First-principles data

Co3WN4 (space group Pmn2_1), (110) face
functional: r2SCAN meta-GGA
E_surf: 1.20 J/m^2